Computed values

r2SCAN on r2SCAN+rVV10 geometries predicts that intact adsorbed AlHMe2 on hydroxylated α-Al2O3(0001), with 15.3 bridging OH per nm² (coverage 0.73 per nm²) has an E_vac(with adsorbate) − E_vac(without adsorbate) of 0.73 eV.

r2SCAN on r2SCAN+rVV10 geometries predicts that intact adsorbed Sn(OMe)4 on α-cristobalite SiO2(101) surface with 4.9 single silanol groups per nm² (at a coverage of 0.61/nm²) has an E_vac(with adsorbate) − E_vac(without adsorbate) of -0.25 eV.